Simulation summary

- low-density amorphous structure of InGaZnO₄ at 4.75 grams per cubic centimetre, O atom (bonded to 2 In and 1 Zn at 1.89 to 2.07 Å), defect-free, melt-quenched sample 7: DFT-r2SCAN (remark: such values missed their lab check; a learned potential made the glass) quadrupole coupling C_Q of ¹⁷O 5.28 MHz, field-gradient asymmetry η 0.84